Calculated properties

Calculations on interstitial Fe in In4AsP3 (space group P-43m) (ordered alloy) with r2SCAN+rVV10 with HSE06 band edges (remark: a lower state may be missing; a further charge may be stable) yield a highest stable charge state of 2 e and a minimum stable charge q_min of 0.00 e. With DD-RSH-CAM, we obtain for Re on Al's site in ScAl7N8 (space group Cm) (an ordered alloy, on the 2a site with 4 N neighbours at a mean 1.91 Å) (remark: the carriers may be the host's own; a charge may not be stable) a highest stable charge state of 4 e. With DFT-HSE06, we obtain for a Re atom occupying a Hf lattice site in HfZrO4 (hafnium zirconium oxide) (space group Cmmm) a highest stable charge state of 3 e. With r2SCAN with HSE06 band edges, we obtain for interstitial Cu in GaAl3P4 (space group P-43m) (an ordered alloy) (remark: a lower state may be missing) a highest stable charge state of 1 e and a minimum stable charge q_min of 0.00 e. With DFT-HSE06, we obtain for an Er atom occupying a Nb lattice site in ζ-Nb2O5 (remark: a further charge may be stable) a highest stable charge state of 0.00 e and a minimum stable charge q_min of -2 e. Calculations on a Ni atom occupying a Bi lattice site in paraguanajuatite (Bi2Se3) with DFT-HSE06 (remark: a further charge may be stable; this method missed its lab check) yield a highest stable charge state of 0.00 e and a minimum stable charge q_min of -1 e. Calculations on P on Cd's site in Mg3CdTe4 (space group P-43m) (an ordered alloy) with DD-RSH-CAM (remark: a charge may not be stable) yield a highest stable charge state of 3 e. With r2SCAN+rVV10 with HSE06 band edges, we obtain for a Re atom occupying a Zn lattice site in MgZnSe2 (magnesium zinc selenide) (space group P-4m2) (ordered alloy) (remark: a further charge may be stable; a charge may not be stable) a highest stable charge state of 3 e. With r2SCAN with HSE06 band edges, we obtain for a Re atom occupying a Zr lattice site in Pb2ZrTiO6 (lead zirconium titanium oxide) (space group R3m) a highest stable charge state of 3 e and a minimum stable charge q_min of -3 e. With r2SCAN+rVV10 with HSE06 band edges, we obtain for Rh on Ga's site in GaAlSb2 (space group P-4m2) (an ordered alloy) (remark: a lower state may be missing) a highest stable charge state of 1 e. With DD-RSH-CAM, we obtain for Se on O's site in tetragonal BaTiO3 (space group P4mm) (on the 1b site with 2 Ti neighbours at a mean 2.05 Å) (remark: the perfect host is probably unstable at 0 K; a further charge may be stable) a highest stable charge state of 4 e and a minimum stable charge q_min of 0.00 e. Calculations on a Pd atom occupying a Zn lattice site in cubic ZnTe with DD-RSH-CAM yield a highest stable charge state of 1 e and a minimum stable charge q_min of -2 e. Calculations on interstitial Li in FeSi-type RuSi (space group P213) with DD-RSH-CAM (remark: a lower state may be missing; the carriers may be the host's own; a further charge may be stable; this method missed its lab check) yield a highest stable charge state of 1 e and a minimum stable charge q_min of 0.00 e. Calculations on a Sr atom occupying a Mg lattice site in MgZn7Se8 (magnesium zinc selenide) (space group F-43m) (ordered alloy) with DD-RSH-CAM (remark: a charge may not be stable; a further charge may be stable) yield a highest stable charge state of 2 e and a minimum stable charge q_min of 0.00 e. With DFT-HSE06, we obtain for a Ca atom occupying an In lattice site in In3AlAs4 (indium aluminum arsenide) (space group P-43m) (ordered alloy) (remark: a further charge may be stable; not checked against measurements) a highest stable charge state of 0.00 e and a minimum stable charge q_min of -1 e. With DFT-HSE06, we obtain for a Cr atom occupying a Cd lattice site in cubic CdTe (remark: a charge may not be stable; this method missed its lab check) a highest stable charge state of 1 e. Calculations on a Rh atom occupying a Cd lattice site in wurtzite CdS with r2SCAN+rVV10 with HSE06 band edges (remark: a charge may not be stable) yield a highest stable charge state of 2 e. With r2SCAN+rVV10 with HSE06 band edges, we obtain for interstitial Fe in Al2SbAs (space group P-4m2) (ordered alloy) (remark: a lower state may be missing) a highest stable charge state of 1 e and a minimum stable charge q_min of 0.00 e. With DD-RSH-CAM, we obtain for interstitial Mn in zircon (ZrSiO4) (remark: a lower state may be missing; this method missed its lab check) a highest stable charge state of 4 e. With DFT-HSE06, we obtain for an Al atom occupying a Pb lattice site in galena (PbS) (space group Fm-3m) (remark: this method missed its lab check) a highest stable charge state of 1 e and a minimum stable charge q_min of 0.00 e. Calculations on a Cl atom occupying a P lattice site in InAl3P4 (indium aluminum phosphide) (space group P-43m) (ordered alloy) with r2SCAN with HSE06 band edges (remark: a further charge may be stable) yield a highest stable charge state of 2 e and a minimum stable charge q_min of 0.00 e. With DD-RSH-CAM, we obtain for interstitial Ti in cubic ZnS (remark: a lower state may be missing; a charge may not be stable; this method missed its lab check) a highest stable charge state of 4 e. Calculations on interstitial Ni in hexagonal MoTe2 with r2SCAN+rVV10 with HSE06 band edges (remark: a lower state may be missing; a further charge may be stable) yield a highest stable charge state of 1 e and a minimum stable charge q_min of 0.00 e. With r2SCAN with HSE06 band edges, we obtain for interstitial Ar in ZrO2 (space group Pca21) (remark: the carriers may be the host's own; a lower state may be missing; a charge may not be stable; the guest may have taken a host atom's site; a further charge may be stable) a highest stable charge state of 3 e.